[r²SCAN] TiGeO4 in No. 113: mass density = 5.17 g/cm3, energy relative to the most stable decomposition products = 49 meV per atom, cohesive energy (E_coh) = 5.84 eV per atom
[a hydrogen-like model (on r2SCAN's band mass)] ZnIn2SnP4 in No. 121, Al_Zn center (remark: a hydrogen-like estimate): deepest defect level from the nearest band edge (HSE06) = 0.01 eV, aluminum donor binding energy below the conduction band edge with the HSE06 hybrid functional = 0.01 eV